Formula; Symmetry; Theory; Remark; Result
GaSb/CdxMg1−xSe (x = 0.9375) interface (substrate: GaSb(110)); -; HSE06+SOC; this method failed a lab check: barrier for electrons; CBM of Cd0.9375Mg0.0625Se relative to GaSb -0.647 eV
orthorhombic KAuO2(011) deposited on zinc-blende AlSb(110); -; r²SCAN+rVV10; -; "W_sep 0.730 J m⁻²; shortest film–substrate distance 1.76 Å; dipole potential step across the interface -0.401 eV"
monoclinic Ga2O3(100) covered by tetragonal SrS2(001); -; r²SCAN+rVV10 with HSE06 band edges; -; "VBM of SrS2 relative to Ga2O3 1.01 eV; CBM of SrS2 relative to Ga2O3 -0.778 eV"
TiN(001) on an Al-ended Ti2AlN(0001) substrate; -; r²SCAN+rVV10; -; "W_sep 1.54 J m⁻²; adhesion work (no more than twice the surface energy of the metal) 1.54 J m⁻²; Young–Dupré contact angle 97.7 degrees; interface distance d_int 2.21 Å"
tetragonal TlInTe2(110) deposited on monoclinic HfO2(11-1); -; r²SCAN+rVV10; -; "W_sep 0.472 J m⁻²; shortest film–substrate distance 2.62 Å; dipole potential step across the interface -0.434 eV"
cubic MgPd(111) deposited on trigonal InSiTe3(0001); -; r²SCAN+rVV10; this method failed a lab check: work of separation; W_sep 1.29 J m⁻²
hexagonal Sc5Si3(0001) deposited on bcc W(111); -; r²SCAN+rVV10; -; "W_sep 4.64 J m⁻²; shortest film–substrate distance 2.52 Å; V_CPD -0.0568 eV"
Sc4Al2O; I4/mmm; r²SCAN+rVV10; -; "W_ad on Al(111) (r²SCAN+rVV10) 2.11 J m⁻²; interface energy with Al(111) (r2SCAN+rVV10) -0.08 J m⁻²; wetting ratio with the aluminum (111) surface calculated using r2SCAN with the rVV10 van der Waals correction 0.963"